Computed values

We ran RPBE//r²SCAN+rVV10 on the etch step *NbOCl2 + *Cl → NbOCl3(g) (the Nb is an adatom, and takes Cl from the terrace) on Nb(110) + 3.3 Cl nm⁻² (terrace) (surface area of 1.23 nm² per cell) (remark: not checked against measurements; the saddle may be that of another motion) and found that its activation barrier (from the start of the path) is 0.62 eV, its reverse barrier (from the adsorbed products) is 0.08 eV and its overall barrier (largest rise from any state to a later one, desorption included) is 2.72 eV.
We ran HSE06-D3(BJ)//r²SCAN+rVV10 on the reaction BH3(g) → BH2* + H* (dissociative adsorption) at the two atoms of one dimer (bare Si and bare Si) on clean Si0.5Ge0.5(001)-(2×1) (A = 2.46 nm² per surface cell) (remark: r2SCAN+rVV10 missed its lab check on barriers; one random arrangement of the alloy) and found that its activation barrier (from the adsorbed state) is 0.10 eV, its transition-state energy (relative to the separated reactants) is -2.01 eV and its reverse barrier is 0.01 eV.